{"compound": "tetragonal EuNi2P2", "space_group": "I4/mmm", "method": "DFT (r2SCAN)", "mean interband ε2 from 800 to 2500 nm": 30}
{"compound": "orthorhombic V3W", "space_group": "Immm", "method": "DFT (r2SCAN)", "mean interband ε2 from 800 to 2500 nm": 28}
{"compound": "hexagonal CaNi6As4", "space_group": "P-6m2", "method": "DFT (r2SCAN)", "mean interband ε2 from 800 to 2500 nm": 37}
{"compound": "monoclinic Ag3Au2Zn4", "space_group": "C2/m", "method": "DFT (r2SCAN)", "mean interband ε2 from 800 to 2500 nm": 21}
{"compound": "orthorhombic Pd3Ag2Ga", "space_group": "Cmmm", "method": "DFT (r2SCAN)", "mean interband ε2 from 800 to 2500 nm": 28}
{"compound": "HfTa3V8", "space_group": "P3m1", "method": "DFT (r2SCAN)", "mean interband ε2 from 800 to 2500 nm": 51}
{"compound": "tetragonal ScCo4Ga3", "space_group": "P4/mmm", "method": "DFT (r2SCAN)", "mean interband ε2 from 800 to 2500 nm": 21}
{"compound": "YTiTaIr2", "space_group": "I-4m2", "method": "DFT (r2SCAN)", "mean interband ε2 from 800 to 2500 nm": 25}
{"compound": "rhombohedral Ti2Ir3Ga2", "space_group": "R-3m", "method": "DFT (r2SCAN)", "mean interband ε2 from 800 to 2500 nm": 19}
{"compound": "1T-chromium ditelluride", "method": "r²SCAN+rVV10", "mean interband ε2 from 800 to 2500 nm": 13}
{"compound": "tetragonal ScZr2Ni9", "space_group": "P4/mmm", "method": "DFT (r2SCAN)", "mean interband ε2 from 800 to 2500 nm": 15}
{"compound": "tetragonal HoB2C2", "space_group": "P4/mbm", "method": "DFT (r2SCAN)", "mean interband ε2 from 800 to 2500 nm": 8.0}